compound  symmetry  system  method  result
InGaAlN₃  Cm  +3% uniaxial strain along [100]  PBE  longest distance from Ga to its first shell of neighbours 2.048 Å; mean transverse strain -0.746 %
Mg₂ScGa₃O₈  Cm  +0.75% biaxial strain in the (001) plane  PBE  longest distance from Ga to its first shell of neighbours 2.137 Å; strain normal to the (001) plane -0.807 %
Ga2Al3Sb5  Imm2  -  r2SCAN  longest distance from Ga to its first shell of neighbours 2.664 Å
In₄Ga₂As₃Sb₃  C2  -1.2% uniaxial strain along [001]  r2SCAN  longest distance from Ga to its first shell of neighbours 2.662 Å; mean transverse strain 0.411 %
Ga-I  -  -1.6% uniaxial strain along [010]  PBEsol  longest distance from Ga to its first shell of neighbours 2.774 Å; mean transverse strain 0.441 %
AlIn2Ga3N6  Cm  +1.5% uniaxial strain along [100]  PBE  longest distance from Ga to its first shell of neighbours 2.053 Å; mean transverse strain -0.376 %
In₃GaSb₂P₂  Cmm2  at 2 GPa  PBEsol  longest distance from Ga to its first shell of neighbours 2.604 Å; change in volume -3.308 %
InGa₂Al₃P₆  Pm  +1.5% biaxial strain in the (010) plane  PBEsol  longest distance from Ga to its first shell of neighbours 2.402 Å; strain normal to the (010) plane -0.878 %
Ba₂YGaTe₅  Cmc2₁  -3.6% uniaxial strain along [001]  LDA  longest distance from Ga to its first shell of neighbours 2.710 Å; mean transverse strain 1.361 %
ordered Ga₀.₅Al₀.₅P  Cm  -0.8% biaxial strain in the (001) plane  PBEsol  longest distance from Ga to its first shell of neighbours 2.356 Å; strain normal to the (001) plane 0.636 %
CuGaSe₂  Pmn2₁  +1% biaxial strain in the (100) plane  LDA  longest distance from Ga to its first shell of neighbours 2.491 Å; strain normal to the (100) plane -0.869 %
Ni₂GaAs  Pmc2₁  -  PBE  longest distance from Ga to its first shell of neighbours 2.551 Å
Sc₈InGaAl₂N₁₂  P1̄  -4.5% biaxial strain in the (001) plane  PBE  longest distance from Ga to its first shell of neighbours 2.152 Å; strain normal to the (001) plane 1.968 %
β-Ga₂O₃  C2/m  +4.5% uniaxial strain along [100]  PBEsol  longest distance from Ga to its first shell of neighbours 2.094 Å; mean transverse strain -1.305 %
In2GaP3  Cm  -0.5% biaxial strain in the (001) plane  LDA  longest distance from Ga to its first shell of neighbours 2.379 Å; strain normal to the (001) plane 0.288 %
Ga2AlP3  Cmc21  +2.4% biaxial strain in the (100) plane  PBEsol  longest distance from Ga to its first shell of neighbours 2.409 Å; strain normal to the (100) plane -1.264 %